DFT results

r²SCAN+rVV10 gives the reaction O-H* + Y(MeCp)3 → O-Y(MeCp)2* + MeCpH (Y(MeCp)3 = tris(methylcyclopentadienyl)yttrium) on amorphous HfO2 with 6.7 OH per nm² (1.19 nm² cell) (remark: this method missed its lab check on barriers; a lower path may exist; one patch of a glass that a learned potential made) an E_TS relative to the separated reactants of -0.98 eV.